Calculated properties

When hexagonal ordered Ta0.5Nb0.5C (#187) (under biaxial strain of -0.8% in the (0001) plane) is calculated with DFT-PBE, the density of states within about 0.2 eV of the Fermi level is 0.427 states/eV per atom, the mean Fermi velocity is 6.163 10⁵ m/s, the energy relative to the unstrained cell is 3.017 meV/atom and the mean in-plane stress, positive in tension is -4.642 GPa.